Within r²SCAN+rVV10, the orthorhombic BiHf$_5$Si$_5$BO$_{24}$(100) surface [Imm2] is found to have an ionization potential of 7.53 eV.
Within r²SCAN+rVV10, the cubic lanthanum sulfochloride(110) surface [F$\bar{4}$3m] is found to have an ionization potential of 5.66 eV.
Within r2SCAN, the (110) surface of SiSe2 [I-42d] is found to have an ionization potential of 6.00 eV.
the tetragonal Be$_2$GaVN$_4$(102) surface [I$\bar{4}$2m] was studied in r2SCAN, where its ionization potential equals 4.84 eV.
the tetragonal Cd$_2$HfO$_4$(110) surface [P4$_1$22] was studied in r2SCAN, where its ionization potential equals 5.70 eV.
The (100) surface of ringwoodite (dimagnesium silicate) was studied in r²SCAN+rVV10, where its ionization potential equals 7.75 eV.
The (11-1) surface of KLiGdF5 [P21/c] was studied in r2SCAN, where its ionization potential equals 7.44 eV.
The (31-1) surface of CdGa4O7 [C2/c] was studied in r2SCAN, where its ionization potential equals 6.64 eV.
Within r2SCAN, the monoclinic Al$_3$RuO$_6$(10$\bar{1}$) surface [C2] is found to have an ionization potential of 4.88 eV.
Within r2SCAN, the trigonal Sr$_2$BeZn$_3$P$_4$(02$\bar{2}$1) surface [P$\bar{3}$m1] is found to have an ionization potential of 3.75 eV.
Within r²SCAN+U+rVV10, the (010) surface of CuV2O6 [Pbcn] is found to have an ionization potential of 8.35 eV.
Within r²SCAN+U, the (100) surface of rock-salt MnO [Fm-3m] is found to have an ionization potential of 4.28 eV.